TM predicts that the (100) surface of YMn2Si2 (I4/mmm) (3.8 Å film) has a net moment of 1.1 μB/atom.

r2SCAN predicts that Pd6CoAl2 (Fmmm, No. 69) has a net moment of 0.3 μB/atom.

HSE06+D3(BJ) gives DySI (Pmmn, No. 59) (remark: not the ground state) a net moment of 1.7 μB/atom.

vdW-DF2 predicts that Ca2RhF8 (C2/m, No. 12) has a net moment of 0.1 μB/atom.

r2SCAN gives a (001)-oriented MnFe2 surface (Fmmm, No. 69) (d_slab = 11.9 Å) a net moment of 1.9 μB/atom.

PBEsol gives Ru6Co8CuAg (P1) a net moment of 0.8 μB/atom.

HSE12s predicts that a (11-20)-oriented Cr2AlC surface (R-3m, No. 166) (d_slab = 5.6 Å) has a net moment of 1.4 μB/atom.

r2SCAN predicts that a (110)-oriented ScHfCuGa surface (F-43m, No. 216) (d_slab = 6.9 Å) (remark: doubtful) has a net moment of 0.2 μB/atom.

r2SCAN+rVV10 predicts that the (110) surface of Mn2IrAl (F-43m) (6.2 Å film) has a net moment of 2.1 μB/atom.

PBEsol predicts that a (100) thin film of Ti2In5 (thickness ≈ 10 Å, Cd substituted for the outermost In) has a net moment of 0.2 μB/atom.

WC predicts that a (11-20)-oriented NiAg2Cu4 surface (R3m, No. 160) (d_slab = 6.6 Å) has a net moment of 0.1 μB/atom.

r2SCAN gives a (10-10)-oriented NaTl2CrCl6 surface (P-3m1, No. 164) (d_slab = 11.9 Å) a net moment of 0.3 μB/atom.

HISS predicts that a (100)-oriented UPS surface (P4/nmm, No. 129) (d_slab = 5.6 Å) has a net moment of 0.8 μB/atom.

r2SCAN+rVV10 gives the (11-20) surface of Co3Cu (R-3m) (6.1 Å film) a net moment of 1.4 μB/atom.

HSE06 predicts that Co5Ge3 (P6_3/mcm, No. 193) has a net moment of 0.9 μB/atom.

SOGGA gives Co3Ga2SnGe (C2/c, No. 15) a net moment of 0.1 μB/atom.

r2SCAN gives Fe2Co2Ni (I4mm, No. 107) a net moment of 2.0 μB/atom.

SCAN0 gives CuTaVO6 (P1) (remark: not the ground state) a net moment of 0.1 μB/atom.

r2SCAN+SOC predicts that VCrFeSi (F-43m, No. 216) (remark: doubtful) has a net moment of 0.2 μB/atom.

HSE06 gives Co3PdNi2 (P3m1, No. 156) a net moment of 1.3 μB/atom.

PBEsol gives a (110)-oriented Fe4Al3Si surface (P4/mmm, No. 123) (d_slab = 6.0 Å) a net moment of 0.6 μB/atom.

HSE06 gives VOF (Pnma, No. 62) a net moment of 0.7 μB/atom.

r2SCAN predicts that a (110)-oriented RuCoCu2 surface (P4/mmm, No. 123) (d_slab = 3.5 Å) has a net moment of 1.0 μB/atom.

PBEsol gives a (010)-oriented MnFe4 surface (Fmmm, No. 69) (d_slab = 7.8 Å) (remark: doubtful) a net moment of 1.8 μB/atom.